Calculated properties

Compound; Space group; Case; Functional; Remark; Result
Ta-Nb-W-Co compound Ta2NbWCo8; P3m1; neutral Co-site vacancy (site 1 of 4), 36-atom cell; r2SCAN; -; "density of states within about 0.4 eV of the Fermi energy 1.157 states/eV per atom; electron spin polarization in an energy window around E_F -22.40 %; total magnetic moment per cell 37.49 μ_B; largest atomic spin magnetic moment 1.802 μ_B"
Rh-Al compound Rh4Al; I4/m; (1 1 0) surface, 12.6 Å film; HISS; -; theoretical VBM–CBM gap 0.00 eV
Mo2Si5C7; R3m; -; r2SCAN+SOC; doubtful: it includes the strain energy of another functional's geometry; E_f -0.07 eV per atom
Ni3Pb2S2; R-3m; Ga substituting for Ni, 1 in 12; optPBE-vdW; doubtful; energy of substitution 1.08 eV